Simulation summary

r2SCAN meta-GGA gives a Ga atom (bonded to 5 O; 3.94 Å from the defect) at an O vacancy (charge +2; the missing O was bonded to 1 Ga and 2 Zn; nearest metals Ga at 2.0 Å, Ga at 3.0 Å, Zn at 3.0 Å, Zn at 3.0 Å and Ga at 3.1 Å) in a-InGaZnO4 cooled at a rate of 270 × 10¹² K/s (remark: not checked against measurements; a learned potential made the glass; includes a lasting rearrangement of the glass; without the cell's charged background, about 0.2 eV higher per unit of positive charge; with the core hole its sign may differ) an initial-state gallium 1s core-electron binding energy minus its mean value in the film without defects of -0.14 eV and a Ga 1s BE shift (initial state only, same atom, defective minus pristine) of 0.17 eV.